diamond cubic silicon, S_{Si}-Sn_{Si} complex, charge +1, spin 1/2, about C3v symmetry, nucleus: Si with 4 Si at 2.35 to 2.36 Å, 8.12 Å from the atom with the most spin, mean of 3 alike; r2SCAN on HSE06 geometries (remark: probably depends on the cell's size); Voronoi spin population of the atom 0.004 electrons
m-hafnium oxide, W_{Hf}-V_{O} complex, charge 0, spin 1, on the O site with 4 Hf at a mean 2.20 Å, about C1 symmetry, nucleus: Hf with 7 O at 2.04 to 2.25 Å, 3.4 Å from the atom with the most spin; r2SCAN on HSE06 geometries; Voronoi spin population of the atom 0.008 electrons
diamond-cubic germanium (Fd3̄m, #227), Y_{Ge}, at the measured lattice, charge 0, spin 1/2, about C3v symmetry, nucleus: Y with 10 Ge at 2.69 to 3.58 Å, part of the defect, 3.58 Å from the atom with the most spin; r2SCAN on HSE06 geometries (remark: this charge is never the stable one; probably depends on the cell's size; sensitive to the k-mesh); Voronoi spin population of the atom 0.012 electrons
4H-SiC (P63mc), Be on Si's site next to Ti on Si's site, 4H polytype, charge -1, spin 1/2, on the hexagonal site of Si and the quasi-cubic site of Si, about C1 symmetry, nucleus: Si with 4 C at 1.86 to 1.90 Å, 1.86 Å from the atom with the most spin, the highest in isotropic coupling's size of 3 such; r2SCAN on HSE06 geometries; Voronoi spin population of the atom 0.003 electrons